Calculated properties

## Sc2Zr2SeS5 (Pm)
SCAN results
remark: doubtful: it includes the strain energy of another functional's geometry
energy of mixing from ScZrSe3 and ScZrS3 in the P-6c2 structure: 2.902 meV/atom